DFT results

Within optB88-vdW//r²SCAN+rVV10, the reaction Mo(NMe2)4 → C8H23MoN4* + H* (by C-H scission; Mo(NMe2)4 = tetrakis(dimethylamido)molybdenum) at a full inhibitor layer of aniline (bound by aniline → C6H6N* + ½ H2; 2.6 per nm²) on clean molybdenum (110) surface (1.54 nm² supercell) (remark: not checked against measurements; an unconfirmed saddle; the inhibitors move aside, over an unknown barrier) is found to have an ETS − E(separated reactants) of 0.79 eV, a transition-state energy relative to the adsorbed state of 1.69 eV and a TS energy on the inhibited surface relative to that on the uninhibited surface, each at its best site of 4.21 eV.
The reaction MoCl5 → MoCl4* + Cl* on clean amorphous HfO2 (1.19 nm² supercell, gas pressure 10 Pa) was studied in transition-state theory on rev-vdW-DF2//r²SCAN+rVV10 (remark: this method missed its lab check on sticking probabilities; an upper limit; no saddle was found; one patch of a glass that a learned potential made), where its log10 of net reaction events per site per second at 150 °C, disregarding competing reactions equals 4.2, its log10 of net reaction events per site per second at 250 °C, disregarding competing reactions equals 4.1, its log10 of net reaction events per site per second at 350 °C, disregarding competing reactions equals 4.1 and its log10 of net reaction events per site per second at 450 °C, disregarding competing reactions equals 4.1.
Within r²SCAN+rVV10, Hf(OiPr)4 adsorbed on hydroxylated α-Al2O3(0001), with 15.3 bridging OH per nm² (molecularly adsorbed at 0.73 per nm²) (remark: not checked against measurements; counts from the monomer, though the vapour can be largely dimers) is found to have an adsorption energy (negative if bound) of -2.22 eV.
the gas-phase dissociative electron attachment e⁻ + TeCl(NHMe) → TeCl⁻ + NHMe was studied in r²SCAN-D4//ωB97X-D3(BJ) (remark: not checked against measurements), where its thermochemical threshold Eth(0 K) equals -0.22 eV.
the perovskite compound LaLuO3 ((001) film, +1% epitaxial strain, P21/m structure, pseudocubic cell with a ≤ b) was studied in PBEsol on r²SCAN+rVV10 geometries (remark: not checked against measurements), where its site-averaged aa component of the O Born effective charge tensor equals -2.71 e, its bb component of the Born effective charge tensor averaged over O sites equals -2.53 e and its mean Born effective charge Z*cc of O equals -2.71 e.
Within r²SCAN+rVV10//rev-vdW-DF2, the CH adsorbate on the Co/Si-terminated CoSi(100) slab with a pre-existing Si adlayer of 13.7 atoms nm⁻² (surface cell area 1.17 nm²) (remark: the same calculation in rev-vdW-DF2 missed its lab check on clean surfaces; the slab's lower magnetic state isn't used) is found to have a formation energy relative to CH4(g) and H2(g) of 1.03 eV and a shift in adsorption energy vs. the clean surface (positive if weaker) of -0.21 eV.
Within ωB97M-V/C-PCM//B3LYP-D4 with no outer waters, the formation of [Hf(O2)(OH)4(H2O)]²⁻ from [Hf(OH)6]²⁻ and H2O2 in aqueous solution with release of H2O (ligand, in any protonation state: peroxide) (remark: not checked against measurements, and ωB97M-V/SMD's mean absolute error on binding constants is 8.1 log units) is found to have a base-10 logarithm of the equilibrium constant at 25 °C of 0.9.
Within r²SCAN-D4//ωB97X-D3(BJ), the gas-phase dissociation PhEt → CH2Ph + CH3 (parent molecule: ethylbenzene) (remark: not checked against measurements) is found to have a bond dissociation energy at 0 K of 2.89 eV.
The etch step (*O)SiF3 + HF(g) + HF(g) → *OH + HF(g) + SiF4(g) (HF breaking the last Si-O back bond, with a second HF as the proton's relay; once the site has reacted with 2 HF) on F-terminated α-cristobalite SiO2(101) (4.9 F nm⁻²) (1.63 nm² surface cell) was studied in transition-state theory on HSE06-D3(BJ)//r²SCAN+rVV10 (remark: r2SCAN+rVV10 missed its lab check on barriers; a lower adsorbed state, with the proton already passed, may exist), where its log10(k/s⁻¹) for barrier crossing from the adsorbed state at 25 °C equals -9.6, its log10(k/s⁻¹) for barrier crossing from the adsorbed state at 250 °C equals -0.4 and its log10(k/s⁻¹) for barrier crossing from the adsorbed state at 600 °C equals 4.4.
antipolar orthorhombic (Pbca) ZrO2 with La on 3.12% of the cation sites and F on 1.56% of the anion sites (stress-free, one quasi-random Zr31LaO63F cell) was studied in r²SCAN+rVV10, where its average effective coordination number of La equals 6.9, its average length of bonds to La equals 2.366 Å, its average effective coordination number of Zr equals 6.8, its average length of bonds to Zr equals 2.151 Å, its average effective coordination number of O equals 3.4 and its average length of bonds to O equals 2.151 Å.
Within ωB97X-D3(BJ), gaseous InMe(NiPr2) (name: (diisopropylamido)(methyl)indium) is found to have a Hirshfeld charge q(In) of 0.37 e, a Hirshfeld charge on the CH₃ ligand of -0.16 e, a Hirshfeld charge on the diisopropylamido ligand of -0.20 e, a Hirshfeld spin density on In of 0.67, a Hirshfeld spin population of the methyl group of 0.19 and a Hirshfeld spin population on the diisopropylamido ligand of 0.14.
An O atom (bonded to 1 Ga and 2 Zn; to 1 In, 1 Ga and 1 Zn without the defect; 2.50 Å from the defect) at interstitial H (charge -1; as a hydroxyl; nearest metals Zn at 2.4 Å, In at 2.6 Å, In at 2.6 Å, In at 2.9 Å and Zn at 3.2 Å) in InGaZnO4 in a low-density amorphous state at 4.75 g/cm³ was studied in r²SCAN (remark: not checked against measurements; a learned potential made the glass; it may ionize in a larger cell; metals trap two of the electrons, and in HSE06 such forms are almost never as stable as charge +1; without the cell's charged background, about 0.2 eV higher per unit of positive charge; with the core hole its sign may differ), where its initial-state chemical shift of the O 1s binding energy from its mean in the defect-free film equals -0.53 eV and its initial-state contribution to the O 1s binding energy shift, referenced to the same atom with no defect present equals 0.09 eV.
The band of the antisymmetric deformation of SiH3 bonded to Si (mixed with the scissor of SiH2 bonded to two Si; 3 modes per cell) at the reacting site after the step Si2H6(g) → Si2H5* + H* (at the two atoms of one dimer (bare Si and bare Si)) on clean Si0.25Ge0.75(001)-2×1 (cell area 2.5 nm²) was studied in r²SCAN+rVV10 (remark: the product may have lower forms), where its ω_harm (intensity-weighted mean) equals 918 1/cm and its harmonic frequency with H replaced by D equals 661 1/cm.
Within r²SCAN with HSE06 band edges, the P_Ti defect in rutile (TiO2) (remark: a further charge may be stable; this method missed its lab check) is found to have a maximum stable charge state, q_max of 1 e and a lower limit of the stable charge states of 0.00 e.
SnO2 (P42/mnm) with F on 2.08% of the O sites (1.1×10²¹ cm⁻³) (periodic array of neutral dopants, at the undoped r2SCAN lattice, no spin-orbit coupling) was studied in LAK on r²SCAN geometries (remark: the same calculation in HSE06 missed its lab check), where its computed ΔEg on doping (host-like band edges) equals -0.063 eV.
Within HISS, Cr on Si's site in 4H-SiC (P63mc) (on the quasi-cubic site of Si, net spin 3 μB at charge -1 and 4 μB at charge -2) (remark: such values missed their lab check) is found to have a FWHM at 0 K of the luminescence from hole capture by a centre of charge -2 of 0.43 eV.